aminated m-HfO2(001) (3.8 μ-NH2 nm⁻², 3.8 μ-OH nm⁻²), O atom (bonded to C) of intact adsorbed CO2, surface coverage 0.95 nm⁻² by PBEsol ΔSCF on r²SCAN+rVV10 geometries (remark: its lab check passed, but had no case like this; the surface is metastable, as it has a lower form; at best metastable, as a reacted form is lower) => binding energy Eb of the oxygen 1s level with respect to the vacuum level of the surface without adsorbates (calibrated to one measured line) 535.70 eV, oxygen 1s core-electron binding energy shift (ΔCEBE) from the same level in the substrate 0.89 eV